zinc-blende CSi, iridium replacing silicon, 3C polytype, charge 0, spin 1/2, about Cs symmetry, nucleus: C with 3 Si at 1.87 to 1.91 Å and 1 Ir at 1.99 Å, 1.99 Å from the atom with the most spin, mean of 2 alike by r2SCAN on HSE06 geometries (remark: probably depends on the cell's size; in a test radical the isotropic part was over 25% off the all-electron value) → isotropic ¹³C hyperfine coupling constant 1.43 MHz, b(¹³C) (where A∥ = a + 2b) 4.41 MHz
bare GaN(10-10) surface, recoil ejection of Ga from the surface, Ga recoil of 10.73 eV, one trajectory, polar 25° from the outward normal, azimuth random among open directions, Ga 0.26 Å below the topmost atom with 3 bonds to surface N atoms, 0.99 nm² cell, 0 K by r2SCAN molecular dynamics → Ga restoring force (t = 11.44 fs) 3.48 eV/Å, Ga restoring force (t = 22.7 fs) 3.35 eV/Å, Ga restoring force (t = 35.57 fs) 1.46 eV/Å, Ga restoring force (t = 49.97 fs) 1.90 eV/Å, Ga restoring force (t = 66.08 fs) 1.50 eV/Å, Ga restoring force (t = 85.73 fs) 1.15 eV/Å
titanium silicide (TiSi) (space group Pnma, #62), vacancy-mediated tantalum diffusion, on the Ti site, paired with a V_Ti, axes b < c < a by DFT-r2SCAN → Bader charge of Ta in the lowest-energy configuration 0.89 e, magnetic moment of Ta in the lowest-energy state 0 μB, relaxation volume Ω_rel of the lowest-energy state -1.9 Å3, nearest tantalum-silicon separation in the lowest-energy state 2.57 Å, nearest tantalum-titanium separation in the lowest-energy state 3.20 Å
amorphous phase of In-Ga-Zn-O with 2:1:2 cation stoichiometry, In atom (bonded to 4 O; 3.48 Å from the defect) at interstitial H (charge -1; as H on metal; nearest metals Zn at 1.6 Å, Ga at 2.9 Å, In at 3.0 Å, Zn at 3.0 Å and In at 3.5 Å) by DFT-r2SCAN (remark: not checked against measurements; a learned potential made the glass; usually not the lowest form at this charge; without the cell's charged background, about 0.2 eV higher per unit of positive charge; with the core hole its sign may differ) → In 1s XPS binding energy shift (initial-state approximation) referenced to the mean of all In sites in the defect-free film -0.28 eV, initial-state contribution to the In 1s binding energy shift, referenced to the same atom with no defect present 0.05 eV
substitution of C₂H₃O₂⁻ for H₂O in aqueous [Ir(H₂O)₆]³⁺ to form [Ir(C₂H₃O₂)(H₂O)₅]²⁺, ligand, in any protonation state: acetate by LC-ωPBE-D3(BJ)/SMD//B3LYP-D4 with no outer waters (remark: the same calculation in ωB97M-V/SMD missed its lab check; the method's mean absolute error on like measurements is 10.4 log units) → log10 K_assoc at T = 25 °C 16.8
amorphous Si₄₀O₇₀ cell representing SiOₓ at x = 1.75, reaction Si-Si + NH3 → Si-NH2 + H-Si of one molecule with one Si-Si bond, at one 2.37 Å bond selected for low transition-state energy, attacked Si coordinated by 2 O and 2 Si, leaving Si by 3 O and 1 Si, its other bonds at 103°, 112° and 117° to the breaking bond by r2SCAN+rVV10 (remark: not checked against measurements; the glass is a bond-switching model) → energy of the pre-reaction complex relative to the gas-phase molecule and the bare glass -0.46 eV
vacant Ge site near the boundary between Al₂O₃ and a Ge(001) substrate, in Ge, 7.6 Å from interface 1 (upper Ge(001) face in contact with Al₂O₃), site coordinated by 4 Ge by TASK (remark: one site in one model; shallow levels aren't counted; a nearby site is lower; a lower state of another sort isn't counted) → energetically favored charge state with E_F at the VBM of germanium 0.00 e, thermodynamically stable charge state for E_F at the Ge CBM -3 e
ALD surface step SiH₄* + Cl* → SiH₃* + HCl* on Ru(0001) with 5.9 nm⁻² of preadsorbed Cl, slab area 1.02 × 10⁻¹⁴ cm² per cell by optB88-vdW//rev-vdW-DF2 (remark: the same calculation in rev-vdW-DF2 missed its lab check on clean surfaces' barriers) → transition-state energy relative to the separately adsorbed products 1.03 eV
a free-standing (001) film of 2 cation layers cut from antipolar orthorhombic (Pbca) Hf0.5Zr0.5O2, indexed on a 10.0 × 5.2 × 5.1 Å cell, Hf and Zr in alternate planes, bare by r2SCAN+rVV10 (remark: this method missed its lab check; the film left that phase as it relaxed, and what it became depends on the search) → bulk-referenced out-of-plane strain between cation planes 1 and 2 (labeled from the surface, two-face average) 9.1 %
In2O3 (space group Ia-3), bixbyite-type structure, in shear on (011) along [100], other stresses relaxed by DFT-r2SCAN → normal strain ε_n across the shear plane at γ = 1.4% 0.0 %, normal strain ε_n across the shear plane at γ = 3.5% 0.0 %, normal strain ε_n across the shear plane at γ = 7% 0.1 %, normal strain ε_n across the shear plane at γ = 10.5% 0.1 %, normal strain ε_n across the shear plane at γ = 14% 0.2 %, normal strain ε_n across the shear plane at γ = 17.5% 0.5 %
zincite (OZn), sulfur replacing oxygen adjacent to silver replacing zinc, charge 0, nearly C3v symmetry, local vibrational mode: the 3rd highest of 3, in a phonon gap by DFT-r2SCAN (remark: its lab check passed, but had no case like this) → ν_harm 341 cm^-1, harmonic wavenumber ω for the ³⁴S-labeled defect (³⁴S replacing its own ³²S) 333 cm^-1
clean (111)B surface of InAs with 2×2 reconstruction, reaction Si2H6(g) → SiH3* + SiH3* (dissociative adsorption) at two atoms of one trimer (bare As and bare As), slab model with a 1.92 nm² lateral cell by r2SCAN+rVV10 → distance between Si and As at the transition state, the shorter of two bonds the reaction forms 2.40 Å, TS bond distance Si-As, longer of the two bonds formed in the reaction 2.83 Å, d(Si–Si) at the TS (bond cleaved) 2.91 Å, lower-bound estimate of the transition structure's imaginary frequency 133 cm^-1
fluorinated monoclinic HfO2(001), with 7.6 bridging F per nm², surface Hf atom (bonded to 4 O, 2 F and H; 1.1 Å below the adsorbate-free surface's top heavy atom) beside intact adsorbed B2H6, coverage 0.95 per nm² by r2SCAN+rVV10 (remark: one of several forms of this termination; the surface is metastable, as it has a lower form; at best metastable, as a reacted form is lower) → smallest bond length d(Hf–O) 1.94 Å, d_max(Hf–O) 2.19 Å, smallest bond length d(Hf–F) 2.09 Å, d_max(Hf–F) 2.14 Å, bonded Hf–H distance 2.26 Å
alpha-Al2O3 (space group R-3c), C on O's site next to Y on Al's site, charge 0, spin 1, about C1 symmetry, nucleus: Al with 5 O at 1.86 to 1.99 Å and 1 C at 1.96 Å, 1.96 Å from the atom with the most spin by DD-PBE0 on HSE06 geometries (remark: the isotropic part lacks core polarization) → ²⁷Al isotropic hyperfine coupling constant 20.1 MHz, axial part b of the aluminum-27 hyperfine interaction (A∥ = A_iso + 2b) 4.82 MHz
amorphous In-Zn-O with In:Zn = 5:1, O atom (bonded to 4 In; to 3 In without the defect; 2.66 Å from the defect) at interstitial H (charge -1; as a hydroxyl; nearest metals In at 2.5 Å, In at 2.6 Å, In at 2.6 Å, In at 2.8 Å and In at 2.9 Å) by DFT-r2SCAN (remark: not checked against measurements; a learned potential made the glass; it may ionize in a larger cell; metals trap two of the electrons, and in HSE06 such forms are almost never as stable as charge +1; without the cell's charged background, about 0.2 eV higher per unit of positive charge; with the core hole its sign may differ) → O 1s XPS binding energy shift (initial-state approximation) referenced to the mean of all O sites in the defect-free film -0.40 eV, initial-state contribution to the O 1s binding energy shift, referenced to the same atom with no defect present -0.02 eV
amorphous phase of In-Ga-Zn-O with 10:1:1 cation stoichiometry, O atom (bonded to 3 In and 1 Ga; 3.53 Å from the defect) at interstitial H (charge -1; as H on metal; nearest metals In at 1.8 Å, Ga at 2.3 Å, In at 2.9 Å, In at 2.9 Å and In at 3.7 Å) by DFT-r2SCAN (remark: not checked against measurements; a learned potential made the glass; usually not the lowest form at this charge; without the cell's charged background, about 0.2 eV higher per unit of positive charge; with the core hole its sign may differ) → O 1s XPS binding energy shift (initial-state approximation) referenced to the mean of all O sites in the defect-free film 0.37 eV, initial-state contribution to the O 1s binding energy shift, referenced to the same atom with no defect present -0.11 eV
amorphous In-Zn oxide (In:Zn = 1:3), O atom (bonded to 3 In; 3.70 Å from the defect) at interstitial H (charge -1; as a hydroxyl; nearest metals In at 2.4 Å, In at 2.5 Å, Zn at 2.6 Å, Zn at 2.8 Å and In at 3.0 Å) by DFT-r2SCAN (remark: such values missed their lab check; a learned potential made the glass; it may ionize in a larger cell; metals trap two of the electrons, and in HSE06 such forms are almost never as stable as charge +1) → ¹⁷O QCC (C_Q) 3.84 MHz, quadrupole asymmetry parameter η 0.23
diamond cubic Si, substitutional gold atom adjacent to a substitutional aluminum atom, charge 0, spin 1, about C3v symmetry, nucleus: Si with 4 Si at 2.34 to 2.36 Å, 3.91 Å from the atom with the most spin, mean of 6 alike by r2SCAN on HSE06 geometries (remark: the ground state is unsure; the isotropic part lacks core polarization) → Fermi-contact hyperfine coupling a for silicon-29 -5.43 MHz, b(²⁹Si) (A∥ = a + 2b) -1.86 MHz
bare NiSi(010), in the setting Pnma, whose b is the shortest axis, Ta atom (in C8H24N4Ta; bonded to 4 N, and to 2 Ni of the surface) of reacted Ta(NMe2)5 (split into C8H24N4Ta (on Ni and Si) and C2H6N (on Ni and Si)), coverage 0.44 per nm² by r2SCAN ΔSCF on r2SCAN+rVV10 geometries (remark: not checked against measurements; the thin slab distorts; the surface is metastable, as it has a lower form; other products may be lower; less sure for a transition metal in a compound) → core-level Ta 4f7/2 binding-energy shift (relative to Ta bonded to 5 N in gaseous Ta(NMe2)5, after adding the adsorbate-free surface's work function) -0.36 eV, initial-state part of the Ta 4f7/2 shift (relative to Ta bonded to 5 N in gaseous Ta(NMe2)5, after adding the adsorbate-free surface's work function) 2.31 eV, final-state (screening) part of the Ta 4f7/2 shift (relative to Ta bonded to 5 N in gaseous Ta(NMe2)5, after adding the adsorbate-free surface's work function) -2.67 eV
cubic Y2O3 (space group Ia-3), Hf on Y's site, charge 0, spin 1/2, on the Y site with 6 O at a mean 2.28 Å, about C1 symmetry, nucleus: Y with 6 O at 2.24 to 2.38 Å, 3.82 Å from the atom with the most spin by PBEsol on HSE06 geometries (remark: hardly checked against measurements for such a metal; the orbital term is left out, and may be large; the isotropic part lacks core polarization) → ⁸⁹Y isotropic hyperfine coupling constant -31.5 MHz, axial component b of the ⁸⁹Y hyperfine tensor (where A∥ = a + 2b) -2.87 MHz
diamond-cubic Ge, interstitial phosphorus atom, charge state -1, free-carrier scattering neglected, defect concentration 1 × 10²⁰ cm⁻³, T = 300 K, RTA by r2SCAN + T-matrix and Boltzmann transport (remark: this method missed its lab check on dopants that give free carriers; rough, as its electronic state depends on the k-points; rough, as an atom is too loosely held to be harmonic; sensitive to a small gap between the defect's levels) → frequency at which the cumulative κ_L reaches 50% of its total 0.97 THz, phonon mean free path (MFP) at which cumulative κ reaches 50% of the total 870 nm
amorphous Ga-Zn-O with Ga:Zn = 5:1, Ga atom (bonded to 4 O at 1.83 to 1.91 Å), defect-free, melt-quenched sample 6 by LAK on r2SCAN geometries (remark: such values missed their lab check; a learned potential made the glass) → C_Q (e²qQ/h) of ⁷¹Ga -18.8 MHz
reaction Pt(acac)2(g) + 3/4 CH3CH2OH(g) → Pt(s) + 7/4 Hacac(g) + 3/4 CH3CHO(g) + 3/8 C2H4(g) + 1/2 CO(g), Hacac: acetylacetone (enol), acac: acetylacetonate by rev-vdW-DF2 (remark: this method missed its lab check, putting depositions too far uphill) → electronic contribution to the reaction energy -0.06 eV, reaction free energy at 200 °C with each gas at 1 bar -1.63 eV, reaction free energy at 300 °C with each gas at 1 bar -1.92 eV, reaction free energy at 400 °C with each gas at 1 bar -2.20 eV
bulk AlF3 (space group R-3c), etch reaction AlF3(s) + 3 CF3COOH(g) → Al(CF3COO)3(g) + 3 HF(g) by r2SCAN+rVV10 → ΔE_rxn per atom removed (overall reaction) 3.35 eV